compound & symmetry & case & method & result \\
\hline
Bi2SeTe2 & - & atomically thin sheet & LDA & min. optical phonon freq. at Γ (imag. as negative) 42.31 cm⁻¹ \\
GeN8Si5 & #82 & - & PBEsol & min. optical phonon freq. at Γ (imag. as negative) 217.8 cm⁻¹; mean high-frequency relative permittivity 4.901; mean long-wavelength refractive index 2.214; n_e − n_o 0.001 \\
CMoSnTa & #25 & - & PET-OMAD-S (machine-learned potential) & min. optical phonon freq. at Γ (imag. as negative) -65.06 cm⁻¹ \\
InS & #187 & - & PBE+D3(BJ) & min. optical phonon freq. at Γ (imag. as negative) 21.82 cm⁻¹ \\
Ag2Na & #227 & - & PBEsol & min. optical phonon freq. at Γ (imag. as negative) 64.61 cm⁻¹ \\
GaN & - & - & PBE & min. optical phonon freq. at Γ (imag. as negative) 136.2 cm⁻¹ \\
La2TiFeO6 & Fm-3m & - & PET-OMat-S (machine-learned potential) & min. optical phonon freq. at Γ (imag. as negative) -217.0 cm⁻¹ \\
Ba3In2O3Se3 & #44 & - & MACE-MPA-0 (machine-learned potential) & min. optical phonon freq. at Γ (imag. as negative) -119.1 cm⁻¹ \\
fluorite-type CoSi2 & #225 & +3% shear strain between [001] and [110] & GFN1-xTB (tight binding) & min. optical phonon freq. at Γ (imag. as negative) 302.2 cm⁻¹ \\
AlAs2Tl & #123 & at 4.5 GPa & PET-MAD-S 1.6 (machine-learned potential) & min. optical phonon freq. at Γ (imag. as negative) 44.29 cm⁻¹ \\
Zn4SeTe3 & Pm & - & r2SCAN & min. optical phonon freq. at Γ (imag. as negative) 43.88 cm⁻¹; mean high-frequency relative permittivity 7.394; mean long-wavelength refractive index 2.719 \\
S3Sb4SeTe2 & - & atomically thin sheet, +4% uniaxial strain along a shortest lattice vector, other dimensions held & PBEsol & min. optical phonon freq. at Γ (imag. as negative) -41.51 cm⁻¹ \\
AlNb2Zr3 & #155 & - & PET-OMat-S (machine-learned potential) & min. optical phonon freq. at Γ (imag. as negative) 15.44 cm⁻¹ \\
Te2Zr & #164 & +2% biaxial strain in the (0001) plane & LDA & min. optical phonon freq. at Γ (imag. as negative) 103.5 cm⁻¹ \\
SrAl2HfO6 & I-42m & - & SevenNet-l3i5 (machine-learned potential) & min. optical phonon freq. at Γ (imag. as negative) -211.5 cm⁻¹ \\
TaSbBr & - & sheet & MACE-MPA-0 (machine-learned potential) & min. optical phonon freq. at Γ (imag. as negative) 65.78 cm⁻¹ \\